DFT results

With PW6B95-D3(BJ)//ωB97X-D3(BJ), we obtain for the reactant complex of the gas-phase protolysis TaH3Cp2 + HI → TaH3CpI + CpH (total electron spin 0) (remark: not checked against measurements) a H(298 K) − ΣH(free reactants, 298 K) of -30.0 kJ/mol. With r2SCAN-D4//ωB97X-D3(BJ), we obtain for an intermediate of the gas-phase ligand exchange CuI + TiCl4 → CuCl + TiCl3I (singlet, with both the old and the new bonds) (remark: not checked against measurements) a H(298 K) − ΣH(free reactants, 298 K) of -66.4 kJ/mol. With PBE0-D3(BJ)//ωB97X-D3(BJ), we obtain for the reactant-side complex on the gas-phase abstraction pathway from RhH(PF3)4 + Cl to Rh(PF3)4 + HCl (spin multiplicity 2) (remark: not checked against measurements) a H(298 K) − ΣH(free reactants, 298 K) of -122.0 kJ/mol. Calculations on the product complex for the gas-phase ligand-exchange reaction NiCl2 + In(CH3)3 → Ni(CH3)Cl + In(CH3)2Cl (triplet multiplicity) with PW6B95-D3(BJ)//ωB97X-D3(BJ) (remark: not checked against measurements) yield a H(298 K) − ΣH(free reactants, 298 K) of -151.3 kJ/mol. Calculations on the initial complex of CrO2Cl2 with AlI3 on the gas-phase ligand-exchange pathway to CrO2ClI + AlClI2 (total electron spin 0) with PW6B95-D3(BJ)//ωB97X-D3(BJ) (remark: not checked against measurements) yield a H(298 K) − ΣH(free reactants, 298 K) of -68.9 kJ/mol. Calculations on the exit-channel complex of the protolysis Pt(OH)F5(g) + H2O(g) → Pt(OH)2F4(g) + HF(g) (triplet multiplicity) with PW6B95-D3(BJ)//ωB97X-D3(BJ) (remark: not checked against measurements; strong spin-orbit coupling is left out) yield a H(298 K) − ΣH(free reactants, 298 K) of -78.6 kJ/mol. Calculations on the initial complex of ZrCl4 with Ga(CH3)3 on the gas-phase ligand-exchange pathway to Zr(CH3)Cl3 + Ga(CH3)2Cl (total electron spin 0) with PW6B95-D3(BJ)//ωB97X-D3(BJ) (remark: not checked against measurements) yield a H(298 K) − ΣH(free reactants, 298 K) of -44.0 kJ/mol. With ωB97M-V//ωB97X-D3(BJ), we obtain for the reactant complex of the gas-phase reaction MoO2(acac)2 + SiH3NHSiH3 → MoO(N(SiH3)2)(acac)2(OH) (singlet; second reactant: a molecular model of an imide bridge; surface modeled: silicon nitride; acac: acetylacetonate) (remark: not checked against measurements) a H(298 K) − ΣH(free reactants, 298 K) of -35.4 kJ/mol. With PW6B95-D3(BJ)//ωB97X-D3(BJ), we obtain for an intermediate of the gas-phase ligand exchange WBr5 + AlI3 → WBr4I + AlBrI2 (doublet, with both the old and the new bonds) (remark: not checked against measurements; strong spin-orbit coupling is left out) a H(298 K) − ΣH(free reactants, 298 K) of -109.2 kJ/mol. Calculations on the reactant complex of the gas-phase abstraction Rh(EtCp)(chd) + OH → Rh(cyclo[CH2CHCHCHCHCH])(EtCp) + H2O (doublet; chd: 1,3-cyclohexadiene) with ωB97M-V//ωB97X-D3(BJ) (remark: not checked against measurements) yield a H(298 K) − ΣH(free reactants, 298 K) of -133.9 kJ/mol. Calculations on the product complex for the gas-phase ligand-exchange reaction SiH(OCH3)3 + AlH3 → SiH2(OCH3)2 + AlH2(CH3O) (total electron spin 0) with PW6B95-D3(BJ)//ωB97X-D3(BJ) (remark: not checked against measurements) yield a H(298 K) − ΣH(free reactants, 298 K) of -129.4 kJ/mol. With r2SCAN-D4//ωB97X-D3(BJ), we obtain for the reactant complex for gas-phase abstraction from SnCl2 by CH3 to give SnCl and CH3Cl (spin multiplicity 2) (remark: not checked against measurements) a H(298 K) − ΣH(free reactants, 298 K) of -88.5 kJ/mol. Calculations on the reactant complex of the gas-phase ligand exchange Pt(CH3)2(cod) + Al(C2H5)3 → Pt(C2H5)(CH3)(cod) + Al(C2H5)2(CH3) (singlet; cod: 1,5-cyclooctadiene) with PW6B95-D3(BJ)//ωB97X-D3(BJ) (remark: not checked against measurements) yield a H(298 K) − ΣH(free reactants, 298 K) of -60.8 kJ/mol. With r2SCAN-D4//ωB97X-D3(BJ), we obtain for the product complex for the gas-phase abstraction reaction Zn(C2H5)2 + NH2 → Zn(C2H4)(C2H5) + NH3 (spin multiplicity 2) (remark: not checked against measurements) a H(298 K) − ΣH(free reactants, 298 K) of -104.9 kJ/mol. Calculations on the reactant complex of the gas-phase oxidative addition Ru(cod)(CO)2 + SiH2Cl2 → RuH(SiHCl2)(cod)(CO)2 (singlet; cod: 1,5-cyclooctadiene) with ωB97M-V//ωB97X-D3(BJ) (remark: not checked against measurements) yield a H(298 K) − ΣH(free reactants, 298 K) of -38.7 kJ/mol. Calculations on the initial complex formed between CoH(PF3)3 and NH3 in the gas phase before the oxidative-addition step that yields CoH2(NH2)(PF3)3 (total electron spin 0) with r2SCAN-D4//ωB97X-D3(BJ) (remark: not checked against measurements) yield a H(298 K) − ΣH(free reactants, 298 K) of -141.4 kJ/mol.